Simulation summary

[DFT-PBEsol] Ca2NiTe4O10Cl2 (space group P-1), neutral Cl vacancy, 38-atom cell, from the pure elements: formation energy = 2.4 eV
[DFT (LDA)] Mn2CaNAs (space group Cmcm), neutral manganese on the arsenic site, 30-atom cell, chemical potentials of the pure elements (remark: doubtful: it includes the strain energy of another functional's geometry): formation energy = 3.9 eV
[DFT (LDA)] Pt6PdSn intermetallic (space group P4/mmm), neutral tin on the platinum site (next to 4 Pd and 8 Pt), 32-atom cell, chemical potentials of the pure elements (remark: doubtful: it includes the strain energy of another functional's geometry): formation energy = -1.5 eV
[DFT (r2SCAN)] yttrium iron germanide (Y3Fe2Ge7) (space group P2/m), neutral iron self-interstitial, 24-atom cell, chemical potentials of the pure elements: formation energy = 1.8 eV